compound & space group & method & result \\
\hline
SrMg3In & P21/m & r2SCAN & Bader partial charge averaged over Sr sites 1.25 e; Bader partial charge averaged over Mg sites 0.64 e; Bader partial charge averaged over In sites -3.17 e \\
CaMg4In2 & P42/mnm & r2SCAN & Bader partial charge averaged over Ca sites 1.39 e; Bader partial charge averaged over Mg sites 1.14 e; Bader partial charge averaged over In sites -2.98 e \\
C12H12BrIO2 & P-1 & r²SCAN+rVV10 & Bader partial charge averaged over C sites 0.13 e; Bader partial charge averaged over H sites 0.07 e; Bader partial charge averaged over O sites -1.19 e; Bader partial charge averaged over I sites 0.05 e; Bader partial charge averaged over Br sites -0.08 e \\
C$_{13}$H$_{8}$AgF$_{3}$N$_{4}$O$_{3}$S$_{2}$ & P$\bar{1}$ & r²SCAN+rVV10 & Bader partial charge averaged over Ag sites 0.64 e; Bader partial charge averaged over C sites 0.36 e; Bader partial charge averaged over O sites -1.40 e; Bader partial charge averaged over N sites -0.99 e; Bader partial charge averaged over H sites 0.13 e; Bader partial charge averaged over S sites 1.91 e \\
Cd1 Cl6 K1 V1 & Cc & r²SCAN+U+rVV10 & Bader partial charge averaged over K sites 0.88 e; Bader partial charge averaged over Cd sites 1.23 e; Bader partial charge averaged over V sites 1.80 e; Bader partial charge averaged over Cl sites -0.65 e \\
As3 La1 Mg3 & R$\bar{3}$ & r²SCAN+rVV10 & Bader partial charge averaged over La sites 1.70 e; Bader partial charge averaged over Mg sites 1.59 e; Bader partial charge averaged over As sites -2.16 e \\
Cs2 Po4 Rb1 Ta1 & I$\bar{4}$2m & r²SCAN+rVV10 & Bader partial charge averaged over Cs sites 0.75 e; Bader partial charge averaged over Rb sites 0.78 e; Bader partial charge averaged over Ta sites 1.31 e; Bader partial charge averaged over Po sites -0.90 e \\
Al3 Na7 O8 & P$\bar{1}$ & r2SCAN & Bader partial charge averaged over Na sites 0.86 e; Bader partial charge averaged over Al sites 2.54 e; Bader partial charge averaged over O sites -1.70 e \\
Br4 I1 K2 Rb1 & C2/c & r²SCAN+rVV10 & Bader partial charge averaged over Rb sites 0.85 e; Bader partial charge averaged over K sites 0.85 e; Bader partial charge averaged over I sites 0.20 e; Bader partial charge averaged over Br sites -0.69 e \\
As1 Cr1 In1 O6 & P4$_{2}$nm & r²SCAN+U & Bader partial charge averaged over In sites 2.05 e; Bader partial charge averaged over Cr sites 2.10 e; Bader partial charge averaged over As sites 2.89 e; Bader partial charge averaged over O sites -1.17 e \\
ordered Ta$_{0.1875}$Nb$_{0.8125}$ & Amm2 & r2SCAN & Bader partial charge averaged over Ta sites -0.16 e; Bader partial charge averaged over Nb sites 0.04 e \\
Al1 Mn2 Ni1 & F$\bar{4}$3m & r2SCAN & Bader partial charge averaged over Mn sites 0.05 e; Bader partial charge averaged over Ni sites -1.28 e; Bader partial charge averaged over Al sites 1.17 e \\
Ba1 In1 O6 Sb1 Sr1 & F$\bar{4}$3m & r2SCAN & Bader partial charge averaged over Ba sites 1.58 e; Bader partial charge averaged over Sr sites 1.65 e; Bader partial charge averaged over In sites 2.04 e; Bader partial charge averaged over Sb sites 3.09 e; Bader partial charge averaged over O sites -1.39 e \\
ordered Mg$_{0.5}$Cd$_{0.5}$PuO$_{4}$ & Cmmm & r²SCAN+U & Bader partial charge averaged over Mg sites 1.78 e; Bader partial charge averaged over Cd sites 1.41 e; Bader partial charge averaged over Pu sites 2.71 e; Bader partial charge averaged over O sites -1.08 e \\
Fe1 Hf1 Zr2 & C2/m & r2SCAN & Bader partial charge averaged over Hf sites 0.43 e; Bader partial charge averaged over Zr sites 0.73 e; Bader partial charge averaged over Fe sites -1.90 e \\
Pd1 Te4 & Pmna & r²SCAN+rVV10 & Bader partial charge averaged over Pd sites -0.17 e; Bader partial charge averaged over Te sites 0.04 e \\
Nb5 Pb1 Se8 & C2/m & r2SCAN & Bader partial charge averaged over Pb sites 0.79 e; Bader partial charge averaged over Nb sites 1.33 e; Bader partial charge averaged over Se sites -0.93 e \\
Ag1 Au1 Hf4 N2 & Amm2 & r2SCAN & Bader partial charge averaged over Hf sites 1.61 e; Bader partial charge averaged over Ag sites -0.94 e; Bader partial charge averaged over Au sites -1.47 e; Bader partial charge averaged over N sites -2.03 e \\
Ca2 Ga2 Ni1 & C2/m & r2SCAN & Bader partial charge averaged over Ca sites 1.34 e; Bader partial charge averaged over Ni sites -0.92 e; Bader partial charge averaged over Ga sites -0.88 e \\
Ir1 Ni3 Sc2 Si4 & P$\bar{4}$m2 & r2SCAN & Bader partial charge averaged over Sc sites 1.64 e; Bader partial charge averaged over Ni sites -0.95 e; Bader partial charge averaged over Ir sites -2.09 e; Bader partial charge averaged over Si sites 0.41 e \\
ScMo4 & I4/m & r2SCAN & Bader partial charge averaged over Sc sites 1.36 e; Bader partial charge averaged over Mo sites -0.34 e \\
Ti1 V8 & I4/mmm & r2SCAN & Bader partial charge averaged over Ti sites 0.81 e; Bader partial charge averaged over V sites -0.10 e \\
ScGe & Pnma & r2SCAN & Bader partial charge averaged over Sc sites 1.47 e; Bader partial charge averaged over Ge sites -1.47 e \\
H1 Ho1 O12 P4 & P2$_{1}$/c & r2SCAN & Bader partial charge averaged over Ho sites 2.37 e; Bader partial charge averaged over H sites 0.67 e; Bader partial charge averaged over P sites 3.89 e; Bader partial charge averaged over O sites -1.55 e \\
As2 S1 Sc6 & C2/m & r2SCAN & Bader partial charge averaged over Sc sites 1.02 e; Bader partial charge averaged over As sites -2.16 e; Bader partial charge averaged over S sites -1.81 e \\
Ca1 N3 W1 & C2/m & r2SCAN & Bader partial charge averaged over Ca sites 1.56 e; Bader partial charge averaged over W sites 2.49 e; Bader partial charge averaged over N sites -1.35 e \\
Ag2 Au1 Ca3 & Cmmm & r2SCAN & Bader partial charge averaged over Ca sites 1.35 e; Bader partial charge averaged over Ag sites -1.22 e; Bader partial charge averaged over Au sites -1.62 e \\
Ca3Pt8Ge & R3m & r2SCAN & Bader partial charge averaged over Ca sites 1.44 e; Bader partial charge averaged over Pt sites -0.59 e; Bader partial charge averaged over Ge sites 0.40 e \\
Bi2 In1 Pd9 & P4/mmm & r2SCAN & Bader partial charge averaged over Pd sites -0.25 e; Bader partial charge averaged over In sites 0.82 e; Bader partial charge averaged over Bi sites 0.70 e \\
Bi2 In1 Sn1 & P4/mmm & r²SCAN+rVV10 & Bader partial charge averaged over In sites 0.22 e; Bader partial charge averaged over Sn sites 0.08 e; Bader partial charge averaged over Bi sites -0.15 e \\
F6 K2 Se1 & P$\bar{3}$m1 & r2SCAN & Bader partial charge averaged over K sites 0.91 e; Bader partial charge averaged over Se sites 2.31 e; Bader partial charge averaged over F sites -0.69 e \\
Ir1 Mn3 Zr2 & R$\bar{3}$m & r2SCAN & Bader partial charge averaged over Zr sites 1.39 e; Bader partial charge averaged over Mn sites -0.19 e; Bader partial charge averaged over Ir sites -2.23 e \\